First-principles data

| Compound | Space group | Case | Method | Result |
|---|---|---|---|---|
| Pt4ZrS7Se3 | P3m1 | (0001) in-plane biaxial strain of +0.8% | r2SCAN+rVV10 | strain energy 1.598 meV per atom; average of the two in-plane principal stresses (tension taken as positive) 1.589 GPa |
| ZrMgLiNaSe4 | P2/m | -1.5% uniaxial strain parallel to [100] | CHGNet 0.3.0 (machine-learned potential) | strain energy 0.556 meV per atom; σ (uniaxial, tension positive) -0.537 GPa |
| Si | Ia-3 | +3.6% uniaxial strain along [001] | DFT-r2SCAN | strain energy 13.12 meV per atom; σ (uniaxial, tension positive) 6.375 GPa |
| Co3RbO6 | C2/m | (010) in-plane biaxial strain of +1% | SevenNet-l3i5 (machine-learned potential) | strain energy 0.755 meV per atom; average of the two in-plane principal stresses (tension taken as positive) 0.864 GPa |
| InTlB2O6 | R-3 | (11-20) in-plane biaxial strain of -2% | PET-OMAD-S (machine-learned potential) | strain energy 6.078 meV per atom; average of the two in-plane principal stresses (tension taken as positive) -4.524 GPa |
| wurtzite CdO | - | +2% uniaxial strain parallel to [11-20] | AM05 | strain energy 0.806 meV per atom; σ (uniaxial, tension positive) 0.842 GPa |
| Ba6SiGeO2 | I-42m | -3% uniaxial strain parallel to [110] | DFT-r2SCAN | strain energy 5.846 meV per atom; σ (uniaxial, tension positive) -1.937 GPa |
| H3GaNF3 | Aem2 | +1.5% biaxial strain in the (010) plane | DFT-r2SCAN | strain energy 0.634 meV per atom; average of the two in-plane principal stresses (tension taken as positive) 1.248 GPa |
| SrTiN2O8 | C2/c | -3.6% biaxial strain in the (100) plane | DFT-r2SCAN | strain energy 18.32 meV per atom; average of the two in-plane principal stresses (tension taken as positive) -6.717 GPa |
| HgNa4P2 | R-3m | ε = +1.5% along [0001], all other strain components zero | PET-OMat-S+D3(BJ) (machine-learned potential) | strain energy 1.272 meV per atom; σ (uniaxial, tension positive) 1.054 GPa |
| Ag2HgSnSTe3 | Cm | +1.6% biaxial strain in the (010) plane | DFT-PBEsol | strain energy 3.180 meV per atom; average of the two in-plane principal stresses (tension taken as positive) 1.058 GPa |
| KCO2H | Cmcm | (100)-plane biaxial strain: +2%, cell clamped out of plane | optPBE-vdW | strain energy 0.896 meV per atom; average of the two in-plane principal stresses (tension taken as positive) 0.845 GPa |
| Fe2CrCSn | P4/mmm | +2% biaxial strain in the (001) plane, other dimensions held | rVV10 | strain energy 12.19 meV per atom; average of the two in-plane principal stresses (tension taken as positive) 7.920 GPa |
| hexagonal ZnTe | P6_3mc | +1% uniaxial strain parallel to [11-20] | Stillinger-Weber (force field) | strain energy 0.499 meV per atom; σ (uniaxial, tension positive) 0.579 GPa |
| tetragonal SrSnO3 | I4/mcm | +1.5% biaxial strain in the (001) plane | DFT-PBEsol | strain energy 4.599 meV per atom; average of the two in-plane principal stresses (tension taken as positive) 3.892 GPa |
| h-BN | P6_3/mmc | +1% uniaxial strain parallel to [1-100] | r2SCAN+rVV10 | strain energy 2.300 meV per atom; σ (uniaxial, tension positive) 8.666 GPa |